With DFT-PBEsol, we obtain for LaBiAl2O6 (P4/mmm) a conduction-band effective mass of 0.41 m_e.
Calculations on MgSn2Br6 (C2/m) with hybrid DFT (HSE06) yield a conduction-band effective mass of 0.49 m_e.
With DFT-PBEsol, we obtain for Pt2PN3 (P21) (remark: doubtful: the gap is so narrow that the bands may be inverted) a conduction-band effective mass of 0.27 m_e.
With r²SCAN+rVV10, we obtain for MoTlOCl4 (C2) (remark: doubtful) a conduction-band effective mass of 4.18 m_e.
With DFT (LDA), we obtain for Si2H8N2 (P21/c) (at 2 GPa) a conduction-band effective mass of 0.55 m_e.
Calculations on BeCd4S5 (I-4) (+2.25% biaxial strain in the (001) plane) with hybrid DFT (HSE06) yield a conduction-band effective mass of 0.20 m_e.
Calculations on Na2TlInBr4 (Imma) with SCAN yield a conduction-band effective mass of 0.53 m_e.
With DFT (LDA), we obtain for W3MoO12 (Cm) (remark: doubtful) a conduction-band effective mass of 0.32 m_e.
Calculations on Al2Se5 (C2/m) (at 3 GPa) with rVV10 yield a conduction-band effective mass of 0.21 m_e.
Calculations on K4Li2AlGaP4 (I222) (-0.75% biaxial strain in the (001) plane) with DFT-PBEsol yield a conduction-band effective mass of 0.70 m_e.
Calculations on MgB4 (Pnma) with DFT (r2SCAN) yield a conduction-band effective mass of 0.44 m_e.
With DFT (LDA), we obtain for Ba2SiO4 (P21/m) (-3.6% biaxial strain in the (100) plane, other dimensions held) a conduction-band effective mass of 0.45 m_e.
With DFT-PBEsol, we obtain for NaCaLuH6 (P-6) (remark: doubtful) a conduction-band effective mass of 1.05 m_e.
Calculations on AgAlTiSe4 (I-4) (on the lattice of AgAlSnSe4) with DFT (r2SCAN) yield a conduction-band effective mass of 1.06 m_e.
Calculations on BaK2GeSSe3 (P1) with LAK (remark: doubtful) yield a conduction-band effective mass of 0.57 m_e.
With r²SCAN+D3(BJ), we obtain for C4S6 (P21/c) (at 6 GPa) a conduction-band effective mass of 0.89 m_e.